Calculated properties

Compound  Symmetry  System  Functional  Result
La4O3  I4/mmm  +0.5% biaxial strain in the (001) plane  r2SCAN  unit-cell parameter a 5.154 Å; lattice parameter c 10.50 Å; crystallographic density Dx 7.186 g cm⁻³; average distance from each atom to its closest neighbor 2.562 Å; shortest La–X distance (X in the first shell) 2.540 Å; largest La–ligand distance in the first coordination shell 2.625 Å
Ba₂AuCuAs₂ (barium gold copper arsenide)  P-6m2  -  r2SCAN  unit-cell parameter a 4.475 Å; lattice parameter c 9.158 Å; crystallographic density Dx 7.162 g cm⁻³; average distance from each atom to its closest neighbor 2.868 Å; shortest Ba–X distance (X in the first shell) 3.436 Å; largest Ba–ligand distance in the first coordination shell 3.468 Å